transition-state theory on ωB97M-V//r²SCAN+rVV10 run on amorphous SiO2 with 4.1×10¹⁴ OH/cm², reaction O-[C3H9Si]* + Hf(OtBu)4 → O-Hf(OtBu)3* + [C3H9Si]OtBu (Hf(OtBu)4 = tetrakis(tert-butoxo)hafnium) at a full inhibitor layer of (dimethylamino)trimethylsilane (bound by SiMe3(NMe2) + H* → SiC3H9* + C2H7N; 2.8 per nm²), less one molecule per cell,, A = 1.45 nm², P = 10 Pa (remark: not checked against measurements; one patch of a glass that a learned potential made; the slab has a lower form; with estimated vibrations) finished: log10 of the net rate per site in s⁻¹, ignoring competing reactions (150 °C) = -26.6, log10 of the net rate per site in s⁻¹, ignoring competing reactions (250 °C) = -22.7, log10 of the net rate per site in s⁻¹, ignoring competing reactions (350 °C) = -20.1
transition-state theory on rev-vdW-DF2//r²SCAN+rVV10 run on amorphous HfO2 with 6.7 OH per nm², reaction Hf(NO3)4 → Hf(NO3)3* + NO3*, 1.19 nm² cell, gas at 10 Pa (remark: this method missed its lab check on sticking probabilities; a higher saddle may lie on the way; a lower, reacted state exists; one patch of a glass that a learned potential made; the product can fall back, so it assumes a further step that takes 1 s) finished: log10 of the net rate per site in s⁻¹, ignoring competing reactions (150 °C) = 3.3, log10 of the net rate per site in s⁻¹, ignoring competing reactions (250 °C) = 2.9, log10 of the net rate per site in s⁻¹, ignoring competing reactions (350 °C) = 1.5, log10 of the net rate per site in s⁻¹, ignoring competing reactions (450 °C) = -0.8
transition-state theory on rev-vdW-DF2//r²SCAN+rVV10 run on clean Cu(111), reaction CoCp2 → C10H9Co* + H* (by C-H scission; CoCp2 = bis(cyclopentadienyl)cobalt) at a full inhibitor layer of acetylacetone (enol) (bound by Hacac → C5H7O2* + ½ H2; 2.7 per nm²), less one molecule per cell,, A = 1.48 nm², P = 10 Pa (remark: not checked against measurements; assumes that the H is carried off; the inhibitors move aside, over an unknown barrier; with estimated vibrations) finished: log10 of the net rate per site in s⁻¹, ignoring competing reactions (150 °C) = -3.2, log10 of the net rate per site in s⁻¹, ignoring competing reactions (250 °C) = -2.8, log10 of the net rate per site in s⁻¹, ignoring competing reactions (350 °C) = -2.5
transition-state theory on optB88-vdW//r²SCAN+rVV10 run on clean Ru(0001), reaction Ru(tmm)(CO)3 → Ru(tmm)(CO)2* + CO* (Ru(tmm)(CO)3 = tricarbonyl(trimethylenemethane)ruthenium) at a full inhibitor layer of bis(dimethylamino)dimethylsilane (bound by SiMe2(NMe2)2 → SiC6H17N2* + ½ H2; 1.9 per nm²), less one molecule per cell,, A = 1.57 nm², P = 10 Pa (remark: not checked against measurements; from a constrained structure, not a true saddle; the product can fall back, so it assumes a further step that takes 1 s; with estimated vibrations) finished: log10 of the net rate per site in s⁻¹, ignoring competing reactions (150 °C) = 3.0, log10 of the net rate per site in s⁻¹, ignoring competing reactions (250 °C) = 2.4, log10 of the net rate per site in s⁻¹, ignoring competing reactions (350 °C) = 2.1
transition-state theory on r²SCAN+rVV10 run on clean Mo(110), reaction [C4H7O]* + Ru(tmm)(CO)3 → [C4H7O]Ru(tmm)(CO)2* + CO (Ru(tmm)(CO)3 = tricarbonyl(trimethylenemethane)ruthenium) at a full inhibitor layer of butanal (bound by butanal → C4H7O* + ½ H2; 5.9 per nm²), A = 1.54 nm², P = 10 Pa (remark: not checked against measurements; a structure isn't fully relaxed; from a constrained structure, not a true saddle; the final products' energy is unknown; with estimated vibrations) finished: log10 of the net rate per site in s⁻¹, ignoring competing reactions (150 °C) = -55.9, log10 of the net rate per site in s⁻¹, ignoring competing reactions (250 °C) = -45.8, log10 of the net rate per site in s⁻¹, ignoring competing reactions (350 °C) = -38.9
transition-state theory on r²SCAN+rVV10 run on β-Si3N4(0001) with surface group densities of 6.0 nm⁻² (OH) and 6.0 nm⁻² (NH), reaction O-H* + HfCpCl3 → O-Hf(C5H5)Cl2* + HCl (HfCpCl3 = trichloro(cyclopentadienyl)hafnium), A = 1.50 nm², P = 10 Pa (remark: this method missed its lab check on sticking probabilities; includes a surface proton's move; the slab has a lower form) finished: log10 of the net rate per site in s⁻¹, ignoring competing reactions (150 °C) = -0.5, log10 of the net rate per site in s⁻¹, ignoring competing reactions (250 °C) = -0.7, log10 of the net rate per site in s⁻¹, ignoring competing reactions (350 °C) = -0.9, log10 of the net rate per site in s⁻¹, ignoring competing reactions (450 °C) = -1.0
transition-state theory on r²SCAN+rVV10 run on TiN (100), bare, reaction AlMe2(OiPr) → C5H12AlO* + H* (by C-H scission, on the surface's metal atoms; AlMe2(OiPr) = isopropoxodimethylaluminium), A = 1.16 nm², P = 10 Pa (remark: this method missed its lab check on sticking probabilities; assumes that the H is carried off) finished: log10 of the net rate per site in s⁻¹, ignoring competing reactions (150 °C) = -8.9, log10 of the net rate per site in s⁻¹, ignoring competing reactions (250 °C) = -4.8, log10 of the net rate per site in s⁻¹, ignoring competing reactions (350 °C) = -2.0, log10 of the net rate per site in s⁻¹, ignoring competing reactions (450 °C) = 0.0
transition-state theory on r²SCAN+rVV10 run on clean W(110), reaction Mo(NtBu)2(NMe2)2 → Mo(NtBu)2(NMe2)* + NMe2* (Mo(NtBu)2(NMe2)2 = bis(tert-butylimido)bis(dimethylamido)molybdenum) at a full inhibitor layer of acetic acid (bound by AcOH → C2H3O2* + ½ H2; 7.4 per nm²), A = 1.48 nm², P = 10 Pa (remark: not checked against measurements; from a constrained structure, not a true saddle; the final products' energy is unknown; the inhibitors move aside, over an unknown barrier; with estimated vibrations) finished: log10 of the net rate per site in s⁻¹, ignoring competing reactions (150 °C) = -84.4, log10 of the net rate per site in s⁻¹, ignoring competing reactions (250 °C) = -69.6, log10 of the net rate per site in s⁻¹, ignoring competing reactions (350 °C) = -59.4
transition-state theory on HSE06-D3(BJ)//r²SCAN+rVV10 run on H-passivated Si(100)-2×1 with each dimer atom bonded to one H, reaction Si-H* + MoCl5 → Si-MoCl4* + HCl at a full inhibitor layer of butylphosphonic acid (bound by BuPO3H2 + H* → PC4H10O3* + H2; 5.1 per nm²), less one molecule per cell,, A = 1.18 nm², P = 10 Pa (remark: not checked against measurements; a higher saddle may lie on the way; an unconfirmed saddle; its electronic state is in doubt; the separated products may be too high; with estimated vibrations) finished: log10 of the net rate per site in s⁻¹, ignoring competing reactions (250 °C) = -19.2, log10 of the net rate per site in s⁻¹, ignoring competing reactions (400 °C) = -14.9, log10 of the net rate per site in s⁻¹, ignoring competing reactions (550 °C) = -12.1
transition-state theory on r²SCAN+rVV10 run on amorphous Al2O3 with 7.2×10¹⁴ OH/cm², reaction O-[C4H12NSi]* + AlMe3 → O-AlMe2* + [C4H12NSi]Me (AlMe3 = trimethylaluminium) at a full inhibitor layer of bis(dimethylamino)dimethylsilane (bound by SiMe2(NMe2)2 + H* → SiC4H12N* + C2H7N; 1.8 per nm²), A = 1.11 nm², P = 10 Pa (remark: not checked against measurements; from a constrained structure, not a true saddle; one patch of a glass that a learned potential made; the slab has a lower form; with estimated vibrations) finished: log10 of the net rate per site in s⁻¹, ignoring competing reactions (150 °C) = -9.8, log10 of the net rate per site in s⁻¹, ignoring competing reactions (250 °C) = -5.5, log10 of the net rate per site in s⁻¹, ignoring competing reactions (350 °C) = -4.4
transition-state theory on rev-vdW-DF2//r²SCAN+rVV10 run on clean (001) surface of C54-type TiSi2, reaction Hf(NMe2)4 → Hf(NMe2)3* + NMe2* (Hf(NMe2)4 = tetrakis(dimethylamido)hafnium) at a full inhibitor layer of butanal (bound by butanal → C4H7O* + H*; 3.8 per nm²), less one molecule per cell,, A = 1.57 nm², P = 10 Pa (remark: not checked against measurements; from a constrained structure, not a true saddle; the inhibitors move aside, over an unknown barrier; the product can fall back, so it assumes a further step that takes 1 s; the slab has a lower form; with estimated vibrations) finished: log10 of the net rate per site in s⁻¹, ignoring competing reactions (150 °C) = -27.1, log10 of the net rate per site in s⁻¹, ignoring competing reactions (250 °C) = -25.6, log10 of the net rate per site in s⁻¹, ignoring competing reactions (350 °C) = -24.5
transition-state theory on HSE06-D3(BJ)//r²SCAN+rVV10 run on Cu2O(100) with a bridging OH density of 5.6 nm⁻², as a model of the native oxide on Cu, reaction Ru(chd)(CO)3 → C9H7O3Ru* + H* (by C-H scission; Ru(chd)(CO)3 = tricarbonyl(1,3-cyclohexadiene)ruthenium), A = 1.43 nm², P = 10 Pa (remark: r2SCAN+rVV10 missed its lab check on sticking probabilities; a by-product's leaving isn't counted; a lower path may exist; the product can fall back, so it assumes a further step that takes 1 s; with estimated vibrations) finished: log10 of the net rate per site in s⁻¹, ignoring competing reactions (150 °C) = -17.4, log10 of the net rate per site in s⁻¹, ignoring competing reactions (250 °C) = -14.4, log10 of the net rate per site in s⁻¹, ignoring competing reactions (350 °C) = -13.2, log10 of the net rate per site in s⁻¹, ignoring competing reactions (450 °C) = -13.3